Simulation summary

According to r2SCAN meta-GGA, the (100) face of orthorhombic tungsten diphosphide (d_slab = 7.9 Å) has a surface energy σ of 2.59 J m⁻².
According to r2SCAN meta-GGA, the (001) face of Sr2CuP2O8 (C2/m) (d_slab = 12.6 Å) (remark: not the ground state) has a magnetic moment per atom of 0.08 μB per atom.
At the PBEsol+D3(BJ) level, the (11-20) face of In4N3As (P3m1) (d_slab = 3.7 Å) shows a VBM depth below vacuum of 5.30 eV.
According to r2SCAN+rVV10, a neutral selenium interstitial in Cs2MnSe2 (Ibam) (30-atom supercell, referenced to the pure elements) (remark: not the ground state; doubtful: it includes the strain energy of another functional's geometry) has a ΔE_f of 0.33 eV.
According to SevenNet-l3i5 (machine-learned potential), a neutral tin-on-iron antisite in Sc2FeSiSn (C2/m) (30-atom supercell, referenced to the pure elements) has a ΔE_f of 1.53 eV.
At the GGA-PBEsol level, Zr substituting for Fe in FeGe2 (I4/mcm) (1 in 8) shows an electronic DOS in a window of about ±0.4 eV centered on the Fermi energy of 0.567 states/eV per atom, a spin polarization near the Fermi level of -28.56 % and a maximum spin magnetic moment on a single atom of 1.775 μB.
At the r2SCAN meta-GGA level, a neutral missing selenium atom in a sheet of Ta2Te2Se (30-atom supercell) (remark: doubtful) shows a work function Φ of 4.68 eV.
At the HSE06 hybrid DFT level, Na2PtS2 (Immm) (remark: doubtful: it includes the strain energy of another functional's geometry) shows a ΔE_f of -0.99 eV atom⁻¹.
According to GGA-PBEsol, a neutral indium-on-palladium antisite in HfPdIn2 (P4/mmm) (32-atom supercell, referenced to the pure elements) has a ΔE_f of 2.13 eV.
At the r2SCAN meta-GGA level, Fe13SnGe2 (P4/mmm) shows an electronic DOS in a window of about ±0.4 eV centered on the Fermi energy of 0.627 states/eV per atom, a spin polarization near the Fermi level of -45.40 %, a maximum spin magnetic moment on a single atom of 2.814 μB and a ΔE_mix vs. Pm-3m Fe13Ge3 and Pm-3m Fe13Sn3 of 8.889 meV atom⁻¹.
According to r2SCAN meta-GGA, a neutral magnesium-on-zinc antisite in Ba3Mg4Zn4 (I-42m) (33-atom supercell) has an average outward displacement of the defect's nearest neighbors of 0.203 Å and a maximum host-atom displacement of 0.482 Å.
According to HSE06 hybrid DFT, ordered Ba0.5Sr1.5Cu (C2/m) (remark: doubtful: it includes the strain energy of another functional's geometry) has a ΔE_f of -0.04 eV atom⁻¹.
At the AM05 level, Sn substituting for Ta in M'-YTaO4 (P2/c) (1 in 4) shows a total magnetization of the cell of 1 μB and a maximum spin magnetic moment on a single atom of 0.213 μB.
At the r2SCAN+D3(BJ)-ATM level, a neutral missing sulfur atom (site 5 of 8) in a sheet of HfNbSn2S8 (36-atom supercell) shows an electronic DOS in a window of about ±0.4 eV centered on the Fermi energy of 0.254 states/eV per atom.
According to GGA-PBEsol, the (10-10) face of CaCuIn (P-62m) (d_slab = 19.1 Å) has a calculated band gap of 0.00 eV.
According to HSE06 hybrid DFT, a neutral iridium-on-magnesium antisite in MgIrRhAl (F-43m) (32-atom supercell) has an electronic DOS in a window of about ±0.4 eV centered on the Fermi energy of 0.248 states/eV per atom.